PBEsol predicts that the point defect Ga(Al) in RuAl in Pm-3m (remark: not checked against measurements) has a defect formation energy relative to the lowest-energy Ga site at the Ru-rich limit where a native defect becomes spontaneous of 0.00 eV, a defect formation energy relative to the lowest-energy Ga site at the Al-rich limit where a native defect becomes spontaneous of 0.39 eV and a defect formation energy relative to the lowest-energy Ga site, with chemical potentials halfway between their extremes of 0.00 eV.